Calculated properties

Calculations on a (100) film of AuIn3 (about 10 Å thick, with Ag for the outermost In) with HISS+SOC (remark: doubtful: the cells may differ in a second way, such as a distortion that only some of them made, so their differences needn't come from the stated change) yield a work function of 4.46 eV.
Calculations on Rh replacing Co in ScCoSn₄ in No. 69 (on 1 of 4 sublattice sites) with hybrid DFT (HSE06) yield a substitution energy of -2.14 eV.